Simulation summary

GGA-PBEsol gives Mg2SnSiN4 (100) in I-4, no. 82 (9.4 Å thick film) an electron affinity of 5.07 eV.
r2SCAN+rVV10 gives a 2D form of ordered Sn0.5Ge0.5S in Pmc21, no. 26 (1 ML) (remark: doubtful) an electron affinity of 3.51 eV.
DFT-LDA gives the (10-10) surface of silver lithium chloride AgLiCl2 in R-3m, no. 166 (6.4 Å thick film) an electron affinity of 4.96 eV.
GGA-PBEsol predicts that ordered Si0.5Ge0.25Sn0.25 (11-20) in R3m, no. 160 (6.1 Å film with H-terminated surfaces) has an electron affinity of 3.38 eV.
GGA-PBE predicts that the (11-20) surface of Al4As3Sb in R3m (10.4 Å film) has an electron affinity of 4.45 eV.
PW91 predicts that the (100) surface of HfNbO4 in Pmmn (7.1 Å film) has an electron affinity of 3.22 eV.
WC predicts that TiBrCl (100) in P4/nmm, no. 129 (11.0 Å thick film) has an electron affinity of 3.71 eV.
HSE06@PBE predicts that the (101) surface of argutite (germanium dioxide) (9.7 Å thick film) has an electron affinity of 5.32 eV.
r2SCAN meta-GGA gives ferroelectric orthorhombic zirconia (100) (5.3 Å thick film) an electron affinity of 3.43 eV. Experiment gives ZrO2 (phase not stated) an electron affinity of 2.5 eV.
GGA-PBEsol gives the (111) surface of calcium osmium hydride Ca2OsH6 in Fm-3m, no. 225 (16.5 Å thick film) an electron affinity of 1.24 eV.
GGA-PBEsol predicts that the (110) surface of lead tin selenide PbSn4Se5 in I4/mmm, no. 139 (9.0 Å thick film) has an electron affinity of 3.90 eV.
GGA-PBEsol gives BeZn3S3Se (11-20) in P3m1, no. 156 (7.5 Å thick film) an electron affinity of 3.30 eV.
PBE+D3(BJ) gives a 2D form of BiSb3Se4Te2 in Pm, no. 6 (1 ML) an electron affinity of 4.64 eV.
GGA-PBEsol gives SnCSi (11-20) in P3m1, no. 156 (3.6 Å thick film) an electron affinity of 4.06 eV.
revPBE+D3(BJ) predicts that the (001) surface of rutile SnO2 in P42/mnm (6.5 Å film) has an electron affinity of 6.26 eV. When SnO2 (P42/mnm) is measured, the electron affinity is 4.8 eV.
rev-vdW-DF2 predicts that a sheet of SnGeSeTe in P21/m (2 layers) has an electron affinity of 4.14 eV.
revPBE predicts that the (10-10) surface of wurtzite AlAs in P63mc (7.0 Å film) has an electron affinity of 3.49 eV. When AlAs (F-43m) is measured, the electron affinity is 3.5 eV (approximate value).
DFT-LDA predicts that a 2D form of 3R-MoSSe in R3m, no. 160 (number of layers: 4) (remark: doubtful) has an electron affinity of 4.02 eV.
PBE+D3(BJ) predicts that a 2D form of hafnium zirconium titanium selenide HfZrTiSe6 in R3, no. 146 (1 ML) has an electron affinity of 5.23 eV.
HSE06@PBE gives the (11-20) surface of PbCdSSe in R3m (8.0 Å film) an electron affinity of 3.17 eV.
HSE06 hybrid DFT predicts that the (001) surface of niobium hafnium oxide Nb2HfO6 in P42/mnm, no. 136 (4.5 Å thick film) has an electron affinity of 2.57 eV.
TPSS gives a 2D form of SnPt3S2Se6 (remark: doubtful) an electron affinity of 4.70 eV.
PBE+D3(BJ) gives a 2D form of indium monotelluride in R3m, no. 160 (number of layers: 2) an electron affinity of 4.02 eV.
GGA-PBEsol gives rock-salt lithium chloride (110) (8.9 Å thick film) an electron affinity of 1.54 eV.